| Crystal | Space group | Case | Theory | Remark | Result |
|---|---|---|---|---|---|
| polar orthorhombic (Pca21) HfO2 with Mg on 3.12% of the cation sites and compensating vacancies on 1.56% of the O sites | - | (001) film at -2% biaxial strain, one quasi-random Hf31MgO63 cell, lowest unconstrained path found for polarization reversal in 32 formula units | HSE06 on r2SCAN+rVV10 geometries | not checked against measurements; the path passes a structure below both polar states | switching barrier 32.2 meV per formula unit |
| BCl3 adsorbed on hydroxylated wurtzite ZnO(0001), with 5.6 bridging OH per nm² | - | coverage 0.92 per nm², reacted: split into BCl (on O) and 2 × Cl (on Zn), 2 B-Cl bonds opened | HSE06-D3//r2SCAN+rVV10 | not checked against measurements; the slab has an unscreened polarization field; other products may be lower | reactive adsorption energy from the gas (negative if exothermic) -5.48 eV |
| InGaZnO4 with an amorphous structure | - | O atom (bonded to 1 Ga and 2 Zn; 1.81 Å from the defect) at interstitial H (charge +1; as a hydroxyl; nearest metals Zn at 2.3 Å, Zn at 2.6 Å, Zn at 2.6 Å, Zn at 2.7 Å and Ga at 2.8 Å) | HSE06 on r2SCAN geometries | such values missed their lab check; a learned potential made the glass; the sign means little, as η is near 1 | quadrupole coupling C_Q of ¹⁷O -5.18 MHz |
| nickel monosilicide (NiSi) | No. 62 | substitutional Mo impurity at the Ni site (Mo_Ni) | RPBE on r2SCAN geometries | not checked against measurements | solution energy (against bulk Mo and bulk Ni) 1.30 eV |
| gaseous ScCl3(PH3)⁻ | - | doublet, anion of: trichloro(phosphine)scandium | ωB97X-D3(BJ) | - | Hirshfeld charge on the Sc atom 0.14 e; least positive Hirshfeld charge on one Cl atom -0.41 e; most positive Hirshfeld charge on one Cl atom -0.40 e; Hirshfeld charge on the phosphine ligand 0.06 e; Hirshfeld spin population on the Sc atom 0.80; Hirshfeld spin population on each Cl atom 0.02 |
| Si DB (Ge, O and Si back bonds) + H near the interface of HfO2/SiO2 with Si0.5Ge0.5(001) pseudomorphic to Si | - | 0.4 Å into the Si0.5Ge0.5 from interface 4, lower (001) face of Si0.5Ge0.5 against SiO2 | HSE06 | one site in one model; a lower structure may be missing; includes a wider rearrangement of the stack; this method missed its lab check | binding energy (positive if bound) relative to interstitial H 6.7 Å into the Si0.5Ge0.5 (Fermi level at the VBM of Si0.5Ge0.5) 2.59 eV |
| Ca5Pb3 | P63/mcm | r2SCAN structure | PBEsol | - | mean Fermi velocity 2.36 ×10⁵ m/s |
| polar dissociation of an isolated CH3I molecule to CH2I⁺ and H⁻ by electron impact | - | - | PBE0-D3(BJ)//ωB97X-D3(BJ) | not checked against measurements | thermochemical threshold energy at 0 K 12.02 eV |
| amorphous SiC:H dielectric whose H atomic fraction is 42% (represented by Si40C44H60) | - | one NO molecule | transition-state theory on PBE0-D3(BJ) on r2SCAN+rVV10 geometries | not checked against measurements; the glass is a bond-switching model; the search can miss sites where the gas takes an electron or reacts; for the intact gas, which may also react with the glass; uncertain by an order of magnitude or more; a real film may be far more permeable; in some cells the gas is partly an ion, which semilocal DFT favours, or the barrier is only a lower bound for its path, or a lower path may be missing, or what the saddle joins is unconfirmed, or the top is approximate, as no saddle converged | log10 of the permeability in mol/(m s Pa) (dilute gas, 25 °C, median over 5 cells) -40.2; log10 of the permeability in mol/(m s Pa) (dilute gas, 200 °C, median over 5 cells) -31.2; log10 of the permeability in mol/(m s Pa) (dilute gas, 400 °C, median over 5 cells) -26.6 |
| C at the grain boundary of a Σ5 (001) twist bicrystal of fcc Cu | - | at interstitial sites, 3.13 atoms nm⁻² of solute | PBEsol + Landauer transport | the same calculation in r2SCAN missed its lab check on pure metals' clean boundaries; the solute changed the boundary's structure; may not be converged | specific resistance added to the clean boundary's 0.315 fΩ m²; specific resistance 0.475 fΩ m²; mean electron reflection probability 34.5 %; Landauer conductance per area 0.7266 ×10¹⁵ S/m² |
| amorphous ZrO2 film with TiN(001) top and bottom electrodes and 5.2 × 10¹⁴ cm⁻² of extra oxygen | - | mean line of the regular O atoms 3 to 5.5 Å from the metal in the amorphous ZrO2 in a stack | PBEsol on r2SCAN geometries | one small model of the interface | standard deviation over atoms of the initial-state O 1s shift 0.21 eV |
| C2H6/freestanding 1L-MoS2 with V_S in the top S plane at a concentration of 1 per 16 sites of that plane | - | adsorbed without dissociation, 0.72/nm² | HSE06-D3//r2SCAN+rVV10 | not checked against measurements | adsorption energy (negative if bound) -0.34 eV |
| a-Al2O3 (7.2 OH/nm²) | - | reaction [C2H5S]* + Mo(CO)6 → [C2H5S]Mo(CO)5* + CO at a full inhibitor layer of ethanethiol (bound by EtSH + OH* → C2H5S* + H2O; 4.5 per nm²), less one molecule per cell,, 1.11 nm² supercell | r2SCAN+rVV10 | not checked against measurements; one patch of a glass that a learned potential made; the slab has a lower form | transition-state energy (relative to the separated reactants) 0.59 eV; activation barrier (from the adsorbed state) 1.28 eV; reaction energy (from the separated reactants to the adsorbed products) -0.03 eV; reaction energy (from the separated reactants to the separated products) 0.19 eV |
| interstitial oxygen in amorphous indium gallium zinc oxide (In:Ga:Zn = 3:1:1) | - | per-site values, averaged | HISS | a learned potential made the glass; not checked against measurements, and a related check on crystals missed | transition level below conduction band (0/-2) 1.02 eV; transition level above valence band (0/-2) 2.10 eV |
| polar Pca2₁ Hf0.5Zr0.5O2 containing Lu on 12.5% of cation sites together with compensating O-site vacancies on 3.12% of O sites | - | zero external stress, one Hf14Zr14Lu4O62 SQS supercell, one domain, index 1 for the long axis and 3 for the polar axis, pointing along P relative to fluorite | LDA | not checked against measurements | elastic constant C44 68 GPa; elastic constant C55 68 GPa; elastic constant C66 97 GPa |
| HCl + Y(OH)2(OY(OH)2(H2O))(H2O) → YCl(OH)2(H2O) + Y(OH)3(H2O) in aqueous solution | - | undissociated species, c = 1 mol/L, pure H2O as implicit solvent only | r2SCAN-D4/SMD//B3LYP-D4 | checked against only a few measurements | Gibbs energy of reaction at 25 °C -39.5 kJ/mol |